Calculated properties

According to optB88-vdW, Nb4Ti (C2/m, #12) has an electronic density of states near the Fermi level (within about 0.2 eV) of 1.536 states/eV per atom.

According to WC, the (100) surface of Cu2RhTi (I4/mmm, #139) (3.6 Å film) has an electronic density of states near the Fermi level (within about 0.2 eV) of 0.812 states/eV per atom.

According to optB86b-vdW, the (100) surface of AuNiPdTi (I-4m2, #119) (7.7 Å film) has an electronic density of states near the Fermi level (within about 0.2 eV) of 0.934 states/eV per atom.

At the PBEsol level, a (0001)-oriented film of Au3Cu (about 12 Å thick ({0001} on the underlying hexagonal axes), with Ag for the outermost Au) (remark: doubtful) shows an electronic density of states near the Fermi level (within about 0.2 eV) of 0.505 states/eV per atom.